crystal, symmetry, theory, calculated density [g/cc], decomposition energy (negative if stable) [meV/atom], cohesive energy [eV/atom], density of states at the Fermi energy [per eV per atom]
Y3Pd2Au3, P-62m, DFT (r2SCAN), 10.46, 14, 4.77, 0.62